Computed values

Q: What does PBEsol ΔSCF on r2SCAN+rVV10 geometries give for a Cl atom (in Cl4W; bonded to W, and to 3 Ta of the surface; one of 4 alike) of the adsorbed product of the step WCl5 → WCl4* + Cl* on clean Ta(110) (surface coverage 0.81 nm⁻²) (remark: not checked against measurements; the product may have lower forms)?
A: The Cl 2p3/2 binding energy shift relative to Cl bonded to H in gas-phase HCl (work function of the adsorbate-free surface added) is -2.28 eV.

Task: estimate the r2SCAN ΔSCF on r2SCAN+rVV10 geometries result for a Ga atom (bonded to 3 F, and to Cu of the surface) of intact adsorbed GaF3 on clean Cu(111) (surface coverage 1.14 nm⁻²) (remark: its lab check passed, but had no case like this; its calibration, in a metal, may not carry over).
Answer: BE(Ga 2p3/2) relative to the Fermi edge with single-line experimental calibration 1116.25 eV

Task: estimate the rev-vdW-DF2 result for the band of the antisymmetric Mo-F stretch of F bonded to Mo (mixed with the Mo-O stretch of OH bonded to Mo; the higher in wavenumber of 2 such; one mode per cell) at the reacting site after the step O-MoF5* + H2O → O-MoF4(OH)* + HF (earlier: MoF6 binds at O-H and loses F as HF) on α-Al₂O₃(0001) (hydroxylated, bridging OH: 15.3 nm⁻²) (1.4 nm² supercell) (remark: such values missed their lab check in r2SCAN+rVV10; the product may have lower forms; less sure, as it couples to atoms that were held).
Answer: band position (harmonic approximation) 651 1/cm

Task: estimate the ωB97M-V/SMD//B3LYP-D4 result for the aqueous reaction H3PO4 + Si(OH)3(OGeF3) → P(O)(OH)2(OGeF3) + Si(OH)4 (undissociated molecules at 1 mol/L in pure water, no explicit solvent) (remark: checked against only a few measurements).
Answer: change in Gibbs energy on reaction at 25 °C 16.5 kJ mol⁻¹ and change in electronic energy on reaction 17.9 kJ mol⁻¹

Q: What does PBEsol on HSE06 geometries give for the La(Zr)–Va(O) complex in m-zirconium(IV) oxide (charge 0, spin 1/2, on the O site with 3 Zr at a mean 2.09 Å, about C1 symmetry, nucleus: Zr with 6 O at 2.03 to 2.28 Å, with the most spin) (remark: not checked against measurements; the sign means little, as η is near 1)?
A: The ⁹¹Zr quadrupole coupling constant CQ is 45.2 MHz.

Q: What does r2SCAN with half a core hole give for an O atom (neighbours Ga at 1.88 Å (which has 4 O), Zn at 1.93 Å (4 O), Zn at 2.08 Å (4 O), Zn at 2.11 Å (4 O); 2.5 Å from the defect) at an O vacancy (charge +2; the missing O was bonded to 1 In, 1 Ga and 2 Zn; nearest metals Zn at 2.1 Å, In at 2.2 Å, Zn at 2.3 Å, Ga at 2.6 Å and Ga at 3.6 Å) in a-InGaZnO₄ cooled at a rate of 3 × 10¹² K/s (smeared by 1 eV, energy axis anchored to the peak position measured for ZnO) (remark: not checked against measurements; a learned potential made the glass; includes a lasting rearrangement of the glass)?
A: The O K-edge absorption cross section at the 1st of 3 peaks is 1.10 Mb, the σ_peak (O K-edge, 2nd of 3 peaks) is 1.11 Mb and the O K-edge absorption cross section at the 3rd of 3 peaks is 0.75 Mb.

Q: What does LAK on r2SCAN geometries give for an O atom (bonded to 3 In and 1 Ga at 1.88 to 2.28 Å) in non-crystalline In-Ga oxide of metal composition In:Ga = 1:1 (pristine, quenched model 5) (remark: such values missed their lab check; a learned potential made the glass; the sign means little, as η is near 1)?
A: The nuclear quadrupole coupling constant C_Q of ¹⁷O is -2.92 MHz.

Q: What does r2SCAN+rVV10 give for GaN, layered hexagonal, buckling suppressed by constraint, cation-site dopants Be (4.17%) and Zr (4.17%) (zero stress, one Ga₄₄Be₂Zr₂N₄₈ special quasirandom structure (SQS)) (remark: not checked against measurements)?
A: The energy relative to the wurtzite phase is 429.2 meV per formula unit.

Q: What does r2SCAN meta-GGA give for polar orthorhombic (Pca21) ZrO2 with Tb on 12.5% of the cation sites and compensating vacancies on 3.12% of the O sites (stress-free, one quasi-random Zr28Tb4O62 cell, single domain, axis 1 the long one and 3 along the polarization as counted from fluorite) (remark: not checked against measurements; a more distorted form of the stress-free polar phase is lower)?
A: The C44 is 69 GPa, the C55 is 63 GPa and the C66 is 95 GPa.

Task: estimate the ωB97M-V/SMD//B3LYP-D4 result for the aqueous cleavage of the Si-Si bond of Si(OSiH3)(SiH3)(OH)-SiH3 (a cluster model of silicon with oxygen) by F⁻ (plus 3 explicit H2O, etchant conc. 1 M, proceeding associatively) (remark: this method missed its lab check; no saddle was found, so a constrained structure stands in for it; in ωB97M-V/SMD it lies below a neighboring minimum, so is no barrier from that side).
Answer: activation free energy from the separated reactants to the first transition state (Si–F bond formation) at 25 °C 19.5 kJ mol⁻¹

Task: estimate the HSE06 hybrid DFT result for the Ge(C)–Cᵢ complex in cubic diamond (carbon) (charge -1, spin 1/2, about Cs symmetry, nucleus: C with 4 C at 1.50 to 1.56 Å, 2.17 Å from the atom with the most spin, mean of 2 alike).
Answer: isotropic ¹³C hyperfine coupling constant 43.7 MHz, axial component b of the carbon-13 hyperfine tensor (A∥ = a + 2b) 3.71 MHz, site spin magnetisation (Voronoi-cell integration) 0.033 electrons, s contribution to the site's PAW-sphere spin magnetisation 0.006 electrons and p-projected spin magnetization within the atom's PAW sphere 0.015 electrons

Task: estimate the r2SCAN meta-GGA result for the C(O)–W(Hf) complex in monoclinic hafnium(IV) oxide (P2₁/c, monoclinic) (charge +2, on the O site with 3 Hf at 2.04 to 2.14 Å, atom: O with 1 C at 1.48 Å, 1 W at 2.14 Å and 2 Hf at 2.23 to 2.24 Å, 1.5 Å from the defect).
Answer: ground-state partial charge on oxygen from Bader analysis -1.15 e and O Bader charge variation ΔQ with respect to the perfect lattice 0.14 e

Q: What does GGA-PBEsol give for aluminum on the zirconium site at the prism-plane a-type edge dislocation in zirconium (P6₃/mmc, hexagonal) (b = 1/3⟨11-20⟩, line direction [0001], slip plane (11̄00), one defect per 10.2 Å of dislocation line) (remark: the same calculation in r2SCAN missed its lab check in other metals)?
A: The dislocation binding energy Eb (Eb > 0 means attraction) is 0.24 eV.

Q: What does r2SCAN+rVV10 with HSE06 band edges give for Bi on Al's site in In3AlAs4 (P-43m) (an ordered alloy) (remark: such peaks were too low in GaN)?
A: The emission peak energy for radiative hole capture in charge state 0 is 0.54 eV.

Task: estimate the DD-PBE0 on HSE06 geometries result for Ti on Ga's site next to Zn on Ga's site in beta-Ga2O3 (C2/m) (charge +1, spin 1/2, on the Ga site with 4 O at a mean 1.84 Å and the Ga site with 6 O at a mean 2.00 Å, about C1 symmetry, nucleus: Ga with 4 O at 1.82 to 1.87 Å, 3.24 Å from the atom with the most spin) (remark: the isotropic part lacks core polarization).
Answer: A_iso(⁶⁹Ga) -24.2 MHz and ⁶⁹Ga anisotropic hyperfine parameter b (A∥ = a + 2b) 0.55 MHz

Task: estimate the ωB97X-D3(BJ) result for the insertion reaction MoBr₄ + SiF₂ → Mo(SiBrF₂)Br₃ in the gas phase.
Answer: r(Mo–Br) of the reacting bond in the first reactant 2.36 angstrom, Mayer bond order (MBO) of the reactive Mo–Br bond in the first reactant 1.17 and Hirshfeld charge of Mo in the first reactant 0.49 e

Task: estimate the r2SCAN meta-GGA result for an extra Fe atom in organosilicate glass (SiCOH) whose bridges are one-quarter CH₂ (q = -1, average of the lowest-energy sites of the cells) (remark: this method missed its lab check; the glass is a bond-switching model).
Answer: separation of the iron atom from its closest neighbor 1.65 angstrom

Q: What does HSE06 hybrid DFT give for Bi on Si's site next to interstitial Cl in diamond cubic Si (Fd-3m) (net spin 0 μB at charge +2 and 1 μB at charge +1) (remark: one charge is never the lowest (negative U); the pair isn't bound at some charges; such energies were too low in their lab check)?
A: The vertical optical ionization energy, electron to the conduction band, initial charge state +1 is 0.73 eV and the classical (Franck-Condon) emission energy for radiative hole capture at charge +1 is 0.41 eV.

Task: estimate the HISS result for Fe on Zn's site in ZnTe (F-43m) (net spin 4 μB at charge 0 and 3 μB at charge -1) (remark: such values missed their lab check).
Answer: full width at half maximum of the emission band at 0 K for electron capture at charge 0 0.12 eV and emission FWHM at 0 K for hole capture in charge state -1 0.12 eV

Q: What does optB88-vdW//rev-vdW-DF2 give for decomposition of adsorbed HCOOH to adsorbed HCO and adsorbed OH on Ir(111) with 7.8 preadsorbed Cl atoms per nm² (1.03 nm² surface supercell) (remark: the same calculation in rev-vdW-DF2 missed its lab check on clean surfaces' barriers; the layer rearranges into a higher form than its reference, and a lower one may exist; the search may have missed a lower arrangement of the layer; it binds differently on the clean surface)?
A: The change in transition-state energy from the clean surface, with both energies relative to the gas is 1.09 eV.

Q: What does r2SCAN meta-GGA give for an extra B atom in amorphous Ni50Ta50 (relaxed from the largest voids, mean over sites) (remark: a learned potential made the glass)?
A: The q_Bader(B) at the energy minimum is -1.07 e, the VB(B), relaxed site is 9.8 Å3, the m_B at the local minimum is 0 μ_B and the dNN of B at its relaxed site is 2.04 angstrom.

Q: What does ωB97M-V/SMD//B3LYP-D4 give for the aqueous cleavage of the Ge-O bond of Ge(OH)3-OGe(OH)3 (a cluster model of GeO2) by acid hydrolysis with H3O⁺ (6 further explicit waters, etchant at 1 mol/L, an alternative to the lowest path found, associative path) (remark: this method missed its lab check; probably too high, as the hydronium must stay beside the bond)?
A: The ΔG‡(25 °C, largest rise from reactants or any earlier minimum) is 66.6 kJ mol⁻¹.

Task: estimate the DFT-LDA result for Y-doped polar orthorhombic ZrO₂ (Pca2₁) with Y on 12.5% of cation sites and charge-compensating vacancies on 3.12% of O sites (in-plane lattice fixed to the polar phase's (001) plane at 0% biaxial strain, most stable orientation of this phase, one Zr₂₈Y₄O₆₂ special quasirandom structure) (remark: not checked against measurements; a more distorted form of the stress-free polar phase is lower).
Answer: energy relative to the polar orthorhombic Pca2_1 film 0.0 meV per formula unit

Q: What does binary-encounter-Bethe (BEB) theory on G0W0 levels//ωB97X-D3(BJ) give for gaseous GaMe(NCO) (name: (isocyanato)(methyl)gallium) (remark: this method missed its lab check)?
A: The maximum total electron-impact ionization cross section is 11.1 Å².

Q: What does LAK on r2SCAN geometries give for an O atom (bonded to 4 In at 2.10 to 2.33 Å) in amorphous In-Ga oxide (In:Ga = 3:1) (defect-free, quenched sample 7) (remark: such values missed their lab check; a learned potential made the glass)?
A: The nuclear quadrupole coupling constant C_Q of ¹⁷O is -2.58 MHz.

Q: What does DD-RSH-CAM give for interstitial Au in monoclinic As2Se3 (P21/c) (remark: a lower state may be missing; this method missed its lab check)?
A: The lowest charge state that is stable is -1 e.

Q: What does r2SCAN+rVV10//rev-vdW-DF2 give for the reaction 2 WOF4(g) + 3/2 SiH4(g) → W(s) + WO2F2(g) + 3/2 SiF4(g) + 3 H2(g) (remark: this method missed its lab check, putting depositions too far uphill)?
A: The electronic reaction energy ΔEr is -4.68 eV, the Gibbs reaction energy at 200 °C, all gases at 1 bar each is -5.72 eV, the Gibbs reaction energy at 300 °C, all gases at 1 bar each is -5.92 eV and the Gibbs reaction energy at 400 °C, all gases at 1 bar each is -6.13 eV.

Task: estimate the HISS result for a normal Si-Si bond close to the SiO₂/Si₀.₅Ge₀.₅(001) interface, with the Si₀.₅Ge₀.₅ relaxed (0.7 Å into the Si0.5Ge0.5 from interface 2, total charge 0, reaction: Si-Si + H2O → Si-OH + H-Si) (remark: one path at one site in one model; not checked against measurements).
Answer: EIS − E(site⁰) − E(H₂O, gas) 0.18 eV, TS energy referenced to the separated reactants, neutral site and gas-phase H₂O 2.28 eV and energy change from the isolated neutral site and gaseous H₂O to the final state 0.44 eV

Task: estimate the r2SCAN with HSE06 band edges result for Auᵢ in cubic scandium sesquioxide (under the most favourable growth conditions for the dopant, Δμ_Au = 0 eV relative to the elemental phase) (remark: a lower state may be missing; an unsure finite-size correction; not checked against measurements).
Answer: formation energy E_f of the defect with charge +5 for a Fermi level at the top of the valence band -0.54 eV, formation energy E_f of the defect with charge +4 for a Fermi level at the top of the valence band -0.34 eV and formation energy E_f of the defect with charge +3 for a Fermi level at the top of the valence band 0.30 eV

Q: What does PBEsol ΔSCF on r2SCAN+rVV10 geometries give for an F atom (bonded to C; F-C 1.32 Å; one of 2 alike) of intact adsorbed hexafluoroacetylacetone (enol) on clean MgO(100) (surface coverage 0.71 nm⁻²) (remark: its lab check passed, but had no case like this; at best metastable, as a reacted form is lower; a bond of the surface opens)?
A: The F 1s core-level binding energy (CLBE, from the surface's pre-adsorption vacuum level, aligned to one measured peak) is 693.04 eV.

Task: estimate the RPBE//r2SCAN+rVV10 result for the etch step *Zn + *SH + HI(g) → *Zn-I + H2S(g) (HI turning SH into H2S) on zinc-blende ZnS(110), one H₂S per outermost Zn, one in three present as SH + H (surface unit cell of 1.22 nm²) (remark: not checked against measurements; includes a rearrangement after desorption).
Answer: E_des(product) -0.96 eV

Task: estimate the r2SCAN meta-GGA result for a Zn atom (bonded to 4 O; 2.90 Å from the defect) at interstitial H (charge +1; as a hydroxyl; nearest metals Zn at 2.4 Å, Zn at 2.5 Å, In at 2.6 Å, In at 2.9 Å and Zn at 2.9 Å) in non-crystalline In-Zn oxide of metal composition In:Zn = 1:3 (remark: such values missed their lab check; a learned potential made the glass; includes a lasting rearrangement of the glass; the sign means little, as η is near 1).
Answer: ⁶⁷Zn quadrupolar coupling constant C_Q -17.9 MHz and asymmetry ηQ of the quadrupole coupling tensor 0.99